Computed values

| crystal | space group | system | theory | remark | result |
|---|---|---|---|---|---|
| α-trisilicon tetranitride | P31c, trigonal | tantalum atom occupying a silicon lattice site, Wyckoff position 6c, coordinated by 4 N at an average distance of 1.74 Å | DD-RSH-CAM | this method missed its lab check | highest stable charge state 1 e |
| the gas-phase reaction Pt(MeCp)Me3 + SiH4 → Pt(MeCp)HMe2 + SiH3Me | - | - | transition-state theory on ωB97M-V//PBE0-D3(BJ) | not checked against measurements; oxidative addition wasn't searched | log10 of the effective first-order rate constant in s⁻¹ for 100 Pa of coreactant at 200 °C -17.4; log10 of the effective first-order rate constant in s⁻¹ for 100 Pa of coreactant at 300 °C -14.0; log10 of the effective first-order rate constant in s⁻¹ for 100 Pa of coreactant at 400 °C -11.7 |
| α-cristobalite SiO2(101) with 4.9 single silanols per nm² | - | band of the antisymmetric deformation of SiH3 bonded to O (2 modes per cell) at the reacting site after the step O-H* + SiH3(NiPr2) → O-SiH3* + HNiPr2, 1.6 nm² cell | DFT-PBEsol | not checked against measurements; the product may have lower forms | out-of-plane IR intensity per cell 50 km/mol |
| gas-phase reaction Si(OCH3)3(CH2CH2CH3) + cyclo[CH2SiH2CH2SiH2] → Si(OCH3)2(CH2CH2CH3)(CH2SiH2CH2SiH2OCH3) | - | second reactant: a molecular model of a carbosilane ring of two Si; surface modeled: a low-k organosilicate | ωB97X-D3(BJ) | - | Si···O distance for the cleaved bond in the product 4.40 Å; BO_Mayer(Si–O) of the broken bond in the product 0.00; r(Si–C) for the bond formed in the product 1.85 Å; Mayer bond order between the newly bonded Si and C atoms in the product 1.09; r(Si–O) for the bond formed in the product 1.66 Å; Mayer bond order between the newly bonded Si and O atoms in the product 1.06 |
| pristine (100) surface of TiN | - | reaction [C5HF6O2]* + MoCl5 → Cl* + [C5HF6O2]MoCl4* at a full inhibitor layer of hexafluoroacetylacetone (enol) (bound by Hhfac → C5HO2F6* + ½ H2; 2.8 per nm²), in-plane cell area 1.78 nm², pressure of the gas 10 Pa | transition-state theory on r²SCAN+rVV10 | not checked against measurements; from a constrained structure, not a true saddle; the adsorbed precursor is ionized, so this holds only at about one per cell; with estimated vibrations | log10 of the pre-exponential factor for the reaction from the adsorbed state in s⁻¹ at 400 °C 10.8; log10 of the rate constant from the adsorbed state in s⁻¹ at 400 °C -12.7 |
| low-density amorphous InGaZnO4 (5.53 g/cm³) | - | O atom (bonded to 3 In and 1 Zn at 1.99 to 2.43 Å), defect-free, melt-quenched sample 6 | r²SCAN with semicore states | such values missed their lab check; a learned potential made the glass | electric quadrupole coupling constant C_Q of the O-17 nucleus 2.03 MHz |
| calcium and hafnium co-doped zinc blende Al0.75Sc0.25N, 2.08 at.% Ca and 2.08 at.% Hf on the cation sublattice | - | unstressed, disorder represented by a single Al34Sc12HfCaN48 quasirandom cell | r²SCAN+rVV10 | - | V per cation 23.08 Å^3 |
| amorphous Al2O3 with 7.2 OH/nm² | - | MoO2Br2 adsorbed, slab cell with a surface area of 1.11 nm² | transition-state theory on r²SCAN+rVV10 | not checked against measurements; includes a surface proton's move; one patch of a glass that a learned potential made; the slab has a lower form | kB T² d ln k_des/dT for molecular desorption at 250 °C 1.60 eV; log10(A_des / s⁻¹) for molecular desorption at 250 °C 18.3; decadic logarithm of the molecular desorption rate constant in s⁻¹ at 150 °C -0.7; decadic logarithm of the molecular desorption rate constant in s⁻¹ at 250 °C 3.0; decadic logarithm of the molecular desorption rate constant in s⁻¹ at 350 °C 5.4; decadic logarithm of the molecular desorption rate constant in s⁻¹ at 450 °C 7.2 |